Calculated properties

ωB97M-V//ωB97X-D3(BJ) gives gaseous Zr(SH)3 (name: tris(sulfanyl)zirconium) a Zr 4d character of the vertically ionized orbital of 72 %, a Zr 5s character of the vertically ionized orbital of 21 % and a root-mean-square radius of the orbital emptied on vertical ionisation of 1.6 Å.
ωB97M-V//ωB97X-D3(BJ) predicts that gaseous ZrEtCl2 (name: dichloro(ethyl)zirconium) has a Zr 4d character of the vertically ionized orbital of 72 %, a Zr 5s character of the vertically ionized orbital of 18 %, a proportion of the orbital vacated on vertical ionisation lying outside the occupied shells of the free atoms of 4 % and a root-mean-square radius of the orbital emptied on vertical ionisation of 1.6 Å.
ωB97M-V//ωB97X-D3(BJ) predicts that gaseous ZrCl2(NMe2) (name: dichloro(dimethylamido)zirconium) has a Zr 4d character of the vertically ionized orbital of 69 %, a Zr 5s character of the vertically ionized orbital of 26 %, a proportion of the orbital vacated on vertical ionisation lying outside the occupied shells of the free atoms of 4 % and a root-mean-square radius of the orbital emptied on vertical ionisation of 1.6 Å.
ωB97M-V//ωB97X-D3(BJ) gives gaseous ZrOI (name: iodooxozirconium) a Zr 4d character of the vertically ionized orbital of 54 %, a Zr 5s character of the vertically ionized orbital of 39 %, a proportion of the orbital vacated on vertical ionisation lying outside the occupied shells of the free atoms of 6 % and a root-mean-square radius of the orbital emptied on vertical ionisation of 1.7 Å.
ωB97M-V//ωB97X-D3(BJ) gives gaseous Zr(OiPr)3 (name: triisopropoxozirconium) a Zr 4d character of the vertically ionized orbital of 62 %, a Zr 5s character of the vertically ionized orbital of 34 % and a root-mean-square radius of the orbital emptied on vertical ionisation of 1.7 Å.